Fm-3m Pt(111) on P-6m2 TaN(10-10)
functional: r²SCAN+rVV10
work of separation W<sub>sep</sub>: 2.80 J/m^2
shortest film–substrate distance: 2.05 Å
Φ(Pt) − Φ(TaN): 0.291 eV

trigonal SrMg<sub>2</sub>Bi<sub>2</sub>(0001)/rhombohedral Bi<sub>2</sub>Se<sub>3</sub>(0001) stack
functional: r²SCAN+rVV10
work of separation W<sub>sep</sub>: 0.455 J/m^2
shortest film–substrate distance: 2.81 Å
potential step due to the interface dipole: -0.710 eV